In experiments on HfO2 (P21/c), the band gap is 6.0 eV (monoclinic, approximate).
Q: What does BLYP give for m-HfO2?
A: The calculated band gap is 4.19 eV.

Task: estimate the DD-r²SCANH result for tetragonal Cd1 Ge1 K2 O4 [I-4, No. 82].
Answer: calculated band gap 5.78 eV